Computed values

r2SCAN+rVV10 gives SrBNCl2 [P-3m1] a magnetic moment of 0.00 μB/atom.